Simulation summary

r2SCAN+rVV10 run on cubic SrO(100)/tetragonal Ca4Sb2O(001) interface finished: work of separation = 0.590 J/m², shortest distance across = 2.33 Å, interface dipole = -2.56 eV
r2SCAN+rVV10 run on P63/mmc Zn(0001) on Pmc21 AlGaN2(010) [wurtzite (10-10)] finished: shortest distance across = 1.98 Å, interface dipole = -0.231 eV
r2SCAN+rVV10 with HSE06 band edges run on trigonal Ti3O(0001)/cubic AlSb(111)B (remark: this method failed a lab check: a barrier's change between two metals on one substrate) finished: electron barrier = 1.31 eV, hole barrier = 0.247 eV
r2SCAN+rVV10 run on P63mc BeO(11-20) on P212121 Ag2SiO3(001) finished: work of separation = 1.07 J/m², shortest distance across = 1.57 Å, interface dipole = 0.789 eV
r2SCAN with hybrid band edges run on amorphous Al0.8Si0.2O0.97N0.42 on 4H-SiC (remark: a learned potential made the glass) finished: hole barrier = 1.52 eV
r2SCAN+rVV10 run on W(110) bonded to Al-ended Nb2AlC(0001) finished: work of separation = 4.50 J/m², work of adhesion (at most twice the metal's surface energy) = 4.50 J/m², contact angle = 81.4 degrees, spacing = 2.17 Å
r2SCAN+rVV10 run on I4/mcm Cr5B3(101) on P-4m2 AlGaAs2(001) [zincblende (100)], fit 4 (remark: this method failed a lab check: work of separation) finished: work of separation = 2.93 J/m²
r2SCAN+rVV10 run on tetragonal SnO2(110)/monoclinic Y2SiO5(10-1) interface finished: work of separation = 1.36 J/m², shortest distance across = 2.09 Å, interface dipole = 1.30 eV
r2SCAN+rVV10 with HSE06 band edges run on film of tetragonal BaWO4(101) on tetragonal KAgO(110) finished: valence offset (film less substrate) = -2.48 eV, conduction offset (film less substrate) = 0.776 eV
r2SCAN+rVV10 run on hexagonal InN(0001)A/trigonal CaMg2N2(0001) interface finished: work of separation = 2.31 J/m², shortest distance across = 2.12 Å
r²SCAN run on Ca4PbTi3O12 (P21) finished: bulk modulus = 156 GPa
r2SCAN+rVV10 run on hexagonal Lu(10-10)/cubic LaAlO3(100) interface (remark: this method failed a lab check: work of separation) finished: work of separation = 2.04 J/m²
HSE06 with spin–orbit coupling run on Ga0.0625In0.9375As/AlSb grown on In0.875Al0.125As(001) finished: electron barrier from the first layer into the second = 1.29 eV, hole barrier from the first layer into the second = -0.277 eV, theoretical first layer's gap = 0.322 eV, theoretical second layer's gap = 1.33 eV
r2SCAN+rVV10 with HSE06 band edges run on film of rhombohedral Ba3P2O8(0001) on trigonal CaMg2N2(0001) finished: valence offset (film less substrate) = -3.51 eV, conduction offset (film less substrate) = 0.239 eV
HSE06 with spin–orbit coupling run on Hg0.5625Zn0.4375Te/MgSe0.25Te0.75 on CdTe(001) finished: electron barrier from the first layer into the second = 1.28 eV, hole barrier from the first layer into the second = 1.01 eV, theoretical first layer's gap = 0.402 eV, theoretical second layer's gap = 2.69 eV
r2SCAN+rVV10 run on cubic RbCl(100)/cubic BAs(110) interface finished: work of separation = 0.213 J/m², shortest distance across = 3.69 Å, interface dipole = -0.335 eV
r2SCAN+rVV10 run on I-42d CuInSe2(101) on R-3m RbNdO2(10-14) finished: work of separation = 0.496 J/m², shortest distance across = 2.05 Å, interface dipole = 1.69 eV
r²SCAN run on ThIn3 (Pm-3m) finished: energy given off on taking up solid Al = 0.00 eV per Al atom, mass that the first step takes up as Al = 0.0 %
r²SCAN run on ZnS(110)/In interface finished: interface energy = -0.0458 J/m²
PBEsol run on MAX-phase Ti2GaN, partner: Zn(0001) finished: work of adhesion to Zn(0001) by PBEsol = 3.01 J/m², wetting ratio with Zn(0001) by PBEsol = 3.11
r2SCAN+rVV10 run on cubic Cu(110)/cubic SrS(100) interface, lattice match 2 (remark: this method failed a lab check: work of separation) finished: work of separation = 0.975 J/m²
r²SCAN run on Zn2GaTaN4 (Pmn21) finished: bulk modulus = 172 GPa
r²SCAN run on Ca4Bi2O9 (R-3c) finished: volume = 15.5 Å³ per atom
r2SCAN+rVV10 run on cubic NaF(100)/cubic Bi12SiO20(100) interface finished: work of separation = 0.424 J/m², shortest distance across = 2.22 Å, interface dipole = -0.689 eV